DFT results

crystal & symmetry & system & functional & remark & result \\
\hline
bismuth tantalum oxide Bi2Ta2O7 & Fd-3m, cubic & - & PET-OMat-S (machine-learned potential) & - & lowest optical phonon at the zone centre (negative if imaginary) -53.96 cm⁻¹ \\
Ta4TiFe intermetallic & C2/m, monoclinic & - & SevenNet-0 (machine-learned potential) & - & lowest optical phonon at the zone centre (negative if imaginary) 65.77 cm⁻¹ \\
Be2Cd3SSe4 & Imm2, orthorhombic & - & PBEsol & - & lowest optical phonon at the zone centre (negative if imaginary) 39.28 cm⁻¹; mean electronic relative permittivity 6.874; long-wavelength refractive index (mean over directions) 2.622 \\
ludlockite As10Fe4O22Pb & - & (001) plane strained biaxially by -1% & rVV10 & not the ground state & lowest optical phonon at the zone centre (negative if imaginary) 36.23 cm⁻¹ \\
lithium ytterbium telluride LiYbTe2 & R-3m, rhombohedral & - & PBEsol & - & lowest optical phonon at the zone centre (negative if imaginary) 95.33 cm⁻¹; mean electronic relative permittivity 9.055; long-wavelength refractive index (mean over directions) 3.009; birefringence (extraordinary less ordinary index) -0.333 \\
zirconium platinum boride Zr2Pt6B & Fm-3m, cubic & - & PBEsol & - & lowest optical phonon at the zone centre (negative if imaginary) 52.42 cm⁻¹ \\
RhInCu2 & Pmm2 & - & HSE06 & - & lowest optical phonon at the zone centre (negative if imaginary) 68.05 cm⁻¹ \\
ordered SrMg0.5Cd1.5 & Cm, monoclinic & - & PET-OMat-S (machine-learned potential) & - & lowest optical phonon at the zone centre (negative if imaginary) 58.37 cm⁻¹ \\
cobalt gallium oxide CoGa2O6 & Pnnm, orthorhombic & - & PET-OMat-S (machine-learned potential) & - & lowest optical phonon at the zone centre (negative if imaginary) 49.09 cm⁻¹ \\
C14H20CuF12N2O2 & P2/c, monoclinic & at 1.5 GPa & rVV10 & - & lowest optical phonon at the zone centre (negative if imaginary) 34.92 cm⁻¹ \\
barium nickel silicide BaNi2Si & R3m, rhombohedral & - & MACE-MPA-0 (machine-learned potential) & - & lowest optical phonon at the zone centre (negative if imaginary) 53.52 cm⁻¹ \\
TiRhPtCu intermetallic & Pmmm, orthorhombic & - & PET-OMat-S (machine-learned potential) & - & lowest optical phonon at the zone centre (negative if imaginary) 122.3 cm⁻¹ \\
FeRh2Ga3 & P4/mmm & - & HSE06 & - & lowest optical phonon at the zone centre (negative if imaginary) 95.91 cm⁻¹ \\
barium lead telluride BaPb2Te3 & P-3m1, trigonal & - & PET-OMAD-S (machine-learned potential) & - & lowest optical phonon at the zone centre (negative if imaginary) 42.09 cm⁻¹ \\
tantalum sulfide TaS2 & - & 2D slab & LDA & - & lowest optical phonon at the zone centre (negative if imaginary) 229.9 cm⁻¹ \\
Ni8AgAl3 & P-6m2 & - & PET-OMat-S (machine-learned potential) & - & lowest optical phonon at the zone centre (negative if imaginary) -108.1 cm⁻¹ \\
Au5NiBi intermetallic & P4/mmm, tetragonal & - & PBEsol & - & lowest optical phonon at the zone centre (negative if imaginary) 46.97 cm⁻¹ \\
thallium uranium fluoride TlUF6 & R-3, rhombohedral & - & SevenNet-0 (machine-learned potential) & - & lowest optical phonon at the zone centre (negative if imaginary) 24.95 cm⁻¹ \\
Au4Ag2Sn3 intermetallic & C2/m, monoclinic & - & PBEsol & - & lowest optical phonon at the zone centre (negative if imaginary) 22.97 cm⁻¹ \\
lithium aluminum titanium oxide LiAlTi2O6 & Pmm2, orthorhombic & - & SevenNet-l3i5 (machine-learned potential) & doubtful: it relaxed to a cell whose proportions differ from the given one's by over 8% & lowest optical phonon at the zone centre (negative if imaginary) -115.7 cm⁻¹ \\
chromium molybdenum nitride Cr4MoN3 & P63/mmc, hexagonal & - & PET-OMat-S (machine-learned potential) & not the ground state & lowest optical phonon at the zone centre (negative if imaginary) -27.42 cm⁻¹ \\
gallium aluminum arsenide Ga4Al3As7 & R3, rhombohedral & - & GFN1-xTB (tight binding) & - & lowest optical phonon at the zone centre (negative if imaginary) 66.99 cm⁻¹ \\
scandium sodium tin sulfide ScNaSnS4 & Imma, orthorhombic & - & PBEsol & - & lowest optical phonon at the zone centre (negative if imaginary) 53.05 cm⁻¹ \\
C3H9In & P42/n, tetragonal & - & HSE06+D3(BJ) & - & lowest optical phonon at the zone centre (negative if imaginary) -105.0 cm⁻¹ \\